HSE06-D3(BJ)//r2SCAN+rVV10 run on SiO2(101) surface (α-cristobalite) bearing 4.9 OH/nm² as single silanols, reaction O-H* + SiMe3(OEt) → O-SiMe3* + EtOH (first ligand exchange), 1.63 nm² supercell (remark: r2SCAN+rVV10 missed its lab check on barriers) finished: activation energy from the adsorbed state = 1.35 eV, TS energy vs. separated reactants = 0.42 eV, reverse activation energy from the adsorbed products = 1.83 eV, overall barrier height, largest energy difference between any state and a later, higher one, counting desorption = 1.35 eV
rev-vdW-DF2//r2SCAN+rVV10 run on (110) surface of silicon with every outermost atom terminated by a single hydrogen atom, etch step (*Si)(*SiH)2SiH + HF(g) + NH3(g) → (*Si)(*SiH)2SiF + H2(g) + NH3(g) (HF replacing H, with NH3 as the proton's relay), cell area 1.25 nm² (remark: r2SCAN+rVV10 missed its lab check on barriers) finished: activation energy from the adsorbed state = 0.84 eV, ETS (relative to separated reactants) = -0.02 eV, reverse activation energy relative to the adsorbed products = 1.20 eV
rev-vdW-DF2//r2SCAN+rVV10 run on Ge(001)-(2×1):H at an in-plane strain of −3.0%, reaction H* + H* → H2(g) (recombinative desorption) at neighbouring atoms of two dimers in one row (Ge-H and Ge-H), 2.41 nm² supercell (remark: r2SCAN+rVV10 missed its lab check on barriers) finished: ΔE‡ = 1.26 eV, overall barrier height, largest energy difference between any state and a later, higher one, counting desorption = 1.30 eV
optB88-vdW//r2SCAN+rVV10 run on amorphous Si3N4 with 4.3 NH2 and 4.3 NH per nm², reaction B2H6 → B2H6* (in which its B-H bond parts), 1.16 nm² cell (remark: r2SCAN+rVV10 missed its lab check on barriers; its edge-sharing tetrahedra may be unusually reactive; one patch of a glass that a learned potential made; the slab has a lower form) finished: activation barrier from the adsorbed state = 0.11 eV, apparent activation energy relative to the separated reactants = -0.37 eV